NbSbTe [P4/nmm, #129] was studied in HSE03, where its theoretical Eg equals 0.00 eV. Within DFT-HSE06, Ga2AlAsSe3 [Cm] is found to have a theoretical Eg of 1.26 eV. HfNAt [Pmmn, #59] was studied in HSE06+D3(BJ), where its theoretical Eg equals 1.89 eV. PbRuO3 [Pnma] was studied in DFT-PBEsol, where its theoretical Eg equals 0.00 eV. Within DFT-HSE06, Hf2NbVO8F2 [Cm] is found to have a theoretical Eg of 4.76 eV. Within AM05, RbOsF6 [R-3m, #166] is found to have a theoretical Eg of 1.11 eV. Ag2InF5 [Cmcm, #63] (+1% biaxial strain in the (010) plane, other dimensions held) was studied in GW (G₀W₀@HSE06), where its theoretical Eg equals 4.63 eV. Within HSE06+D3, Te2O2SeS [Pm] (-2% biaxial strain in the (001) plane) is found to have a theoretical Eg of 2.48 eV.